{"formula": "Ga2Ag2Sr", "sg": "I4/mmm", "xc": "PET-MAD-S 1.6 (machine-learned potential)", "remark": "doubtful: it relaxed to a cell whose proportions differ from the given one's by over 8%", "heat of formation [eV per atom]": -0.4}
{"formula": "RuW4Ta2", "sg": "R-3m", "xc": "DFT-PBEsol", "heat of formation [eV per atom]": -0.1}
{"formula": "WCu3", "sg": "P63/mmc", "xc": "DFT (r2SCAN)", "heat of formation [eV per atom]": 0.5}
{"formula": "SnGaAg2", "sg": "P4/mmm", "xc": "hybrid DFT (HSE06)", "remark": "doubtful: it includes the strain energy of another functional's geometry", "heat of formation [eV per atom]": 0.1}